orthorhombic Mg2HgSe3(010) slab (space group Cmc21) by r2SCAN → surface formation energy 0.4 J/m^2
hexagonal YRh2Si(11-24) slab (space group P63/mmc) by r2SCAN → surface formation energy 1.8 J/m^2